Sn₃Si₃GeC₃ (Cm) was studied in hybrid DFT (HSE06) (remark: doubtful: the cell and its end members may not have kept one structure), where its energy relative to the composition-weighted average of Sn₃Si₄C₃ and Sn₃Ge₄C₃ in their Cm forms equals 29.75 meV/atom.